Calculated properties

formula & system & functional & remark & work function φ [eV] \\
\hline
HfMoTe$_{4}$ & nanosheet, in-plane ε$_{xx}$ = ε$_{yy}$ = +0.8% & PBE & doubtful: the cells may differ in a second way, such as a distortion that only some of them made, so their differences needn't come from the stated change & 5.2 \\
CuSnO2 & sheet & PBEsol & doubtful & 5.2 \\
VSe2 & sheet & LDA & - & 5.3 \\
NbZrS2Te2 & sheet, -2.4% biaxial strain in its plane & r²SCAN & - & 4.8 \\
ReSnS$_{4}$ & nanosheet & r²SCAN & - & 5.7 \\
Mo$_{3}$SnTe$_{8}$ & nanosheet, in-plane ε$_{xx}$ = ε$_{yy}$ = +2.4% & PBE & doubtful & 4.6 \\
LaZrBr$_{2}$ & nanosheet, in-plane ε$_{xx}$ = ε$_{yy}$ = +3.6% & PBEsol & doubtful & 4.3 \\
WReO$_{6}$ & nanosheet, in-plane ε$_{xx}$ = ε$_{yy}$ = +2.4% & PBE & doubtful & 5.8 \\
Re2SSe3 & sheet & LDA & doubtful & 4.5 \\
ordered TiSnS$_{3.5}$Se$_{0.5}$ & nanosheet, uniaxial ε = +3.2% along the shortest lattice translation & PBEsol & - & 6.1 \\
RuCrCl$_{6}$ & nanosheet & PBE & - & 5.8 \\
VWSe$_{4}$ & nanosheet & r2SCAN+rVV10 & - & 5.6 \\
SbNbSe$_{4}$ & nanosheet, in-plane ε$_{xx}$ = ε$_{yy}$ = +1.5% & RPBE & - & 5.3 \\
WNbS$_{3}$Se & nanosheet & LDA & doubtful & 6.1 \\
ReWSe$_{4}$ & nanosheet & r²SCAN & - & 4.8 \\
HfVS4 & sheet & LDA & - & 5.9 \\